Calculated properties

Compound & Functional & Remark & Segregation energy relative to the same defect in bulk TaN (negative = favourable) [eV] \\
\hline
diffusion of the N self-interstitial along the Σ13 (31-40) twin boundary in WC-type TaN & r²SCAN & not checked against measurements & -5.19 \\